Compound & System & Functional & Electron affinity [eV] \\
\hline
A-type scandium oxide & (0001) slab, 11.1 Å thick & HSE & 2.31 \\